First-principles data

formula & system & functional & remark & result \\
\hline
InGaZnO₄ with an amorphous structure & Zn atom (bonded to 4 O; 2.59 Å from the defect) at interstitial H (charge -1; as a hydroxyl; nearest metals In at 2.6 Å, Zn at 2.6 Å, Ga at 2.7 Å, Ga at 2.8 Å and In at 3.0 Å) & HSE06 on r2SCAN geometries & such values missed their lab check; a learned potential made the glass; metals trap two of the electrons, and in HSE06 such forms are almost never as stable as charge +1; includes a lasting rearrangement of the glass & zinc-67 quadrupolar coupling C_Q 14.5 MHz \\
amorphous In-Zn-O with In:Zn = 1:1 & Zn atom (bonded to 4 O at 1.92 to 2.11 Å), defect-free, quenched sample 1 & LAK on r2SCAN geometries & such values missed their lab check; a learned potential made the glass & zinc-67 quadrupolar coupling C_Q 24.8 MHz \\
amorphous In-Zn oxide (In:Zn = 1:3) & Zn atom (neighbours O at 1.98, 2.06, 2.08 and 2.32 Å; H at 1.71 Å; nearest metal Zn at 2.82 Å; 1.71 Å from the defect) at interstitial H (charge -1; as H on metal; nearest metals Zn at 1.7 Å, Zn at 1.8 Å, In at 2.7 Å, Zn at 2.7 Å and Zn at 2.9 Å) & LAK on r2SCAN geometries & such values missed their lab check; a learned potential made the glass; usually not the lowest form at this charge & zinc-67 quadrupolar coupling C_Q -21.8 MHz; EFG asymmetry parameter η 0.74 \\
amorphous mixed oxide of indium, gallium and zinc in the atomic proportions 1:3:6 & Zn atom (neighbours O at 1.92, 1.95 and 2.02 Å; H at 1.65 Å; nearest metal Zn at 2.99 Å; 1.65 Å from the defect) at an O vacancy holding one H (charge -1; as H on metal; the missing O was bonded to 1 In, 2 Ga and 1 Zn; nearest metals Ga at 1.7 Å, Ga at 1.7 Å, Zn at 1.9 Å, In at 2.6 Å and Ga at 3.2 Å) & LAK on r2SCAN geometries & such values missed their lab check; a learned potential made the glass; metals trap two of the electrons, and in HSE06 such forms are almost never as stable as charge +1; the sign means little, as η is near 1 & zinc-67 quadrupolar coupling C_Q 14.2 MHz; EFG asymmetry parameter η 0.91 \\
amorphous In-Ga-Zn oxide (In:Ga:Zn = 1:1:2) & Zn atom (bonded to 4 O at 1.92 to 1.97 Å), defect-free, quenched sample 5 & r2SCAN & such values missed their lab check; a learned potential made the glass & zinc-67 quadrupolar coupling C_Q 24.3 MHz; EFG asymmetry parameter η 0.27 \\
amorphous mixed oxide of indium, gallium and zinc in the atomic proportions 4:2:3 & Zn atom (bonded to 3 O and 1 H; to 4 O without the defect; 1.78 Å from the defect) at an O vacancy holding one H (charge -1; as H on metal; the missing O was bonded to 2 In and 2 Zn; nearest metals Zn at 1.8 Å, Zn at 1.9 Å, In at 2.1 Å, In at 2.5 Å and Zn at 3.6 Å) & LAK on r2SCAN geometries & such values missed their lab check; a learned potential made the glass; it may ionize in a larger cell; metals trap two of the electrons, and in HSE06 such forms are almost never as stable as charge +1 & zinc-67 quadrupolar coupling C_Q 21.8 MHz \\
amorphous In-Zn-O with In:Zn = 1:5 & Zn atom (bonded to 4 O; 3.63 Å from the defect) at interstitial H (charge -1; as a hydroxyl; nearest metals Zn at 2.4 Å, Zn at 2.5 Å, In at 2.6 Å, Zn at 2.7 Å and In at 2.9 Å) & HSE06 on r2SCAN geometries & such values missed their lab check; a learned potential made the glass; it may ionize in a larger cell; metals trap two of the electrons, and in HSE06 such forms are almost never as stable as charge +1 & zinc-67 quadrupolar coupling C_Q -20.1 MHz \\
amorphous In-Ga-Zn oxide (In:Ga:Zn = 1:1:4) & Zn atom (bonded to 4 O at 1.93 to 2.00 Å), defect-free, quenched sample 4 & LAK on r2SCAN geometries & such values missed their lab check; a learned potential made the glass; the sign means little, as η is near 1 & zinc-67 quadrupolar coupling C_Q 9.7 MHz \\